Simulation summary

formula & case & method & remark & result \\
\hline
cubic aluminum phosphide & interstitial B atom & r²SCAN & the spin is unsure; a lower state may be missing & number of unpaired electrons in the +3 charge state 0.0; number of unpaired electrons in the +2 charge state 1; number of unpaired electrons in the +1 charge state 0.0; number of unpaired electrons in the 0 charge state 1; μ_B in the PAW sphere at defect charge state q = +2 0.30 Bohr magnetons; μ_B in the PAW sphere at defect charge state q = 0 0.27 Bohr magnetons \\
[MnCl(H$_2$O)$_5$]²⁺ + Cl⁻ = [MnCl$_2$(H$_2$O)$_4$]⁺ + H$_2$O in aqueous solution & - & LC-ωPBE-D3(BJ)/SMD//B3LYP-D4 with no outer waters & the same calculation in ωB97M-V/SMD missed its lab check; the method's mean absolute error on like measurements is 8.8 log units & base-10 logarithm of the binding constant K at 25 °C 13.0 \\
isolated system of one neutral iron atom and one neutral osmium atom & lowest electronic state found, relative to the separated-atom limit & scalar-relativistic MP2 & not checked against measurements; lacks spin-orbit coupling, which matters here; less sure, as one determinant describes the pair poorly & interatomic potential at 1.8 Å -0.039 eV; interatomic potential at 2 Å -1.426 eV \\
5-coordinated surface site of GaF$_3$ (01$\bar{1}$2) & reaction Ga(NMe2)2* + F* + HNMe2(g) → Ga(NMe2)3* + HF(g) at a top Ga atom (originally bonded to 5 F), 2.01 nm² surface cell & ωB97M-V//r²SCAN+rVV10 & not checked against measurements; a state may be metastable & ΔE of ligand uptake 0.17 eV \\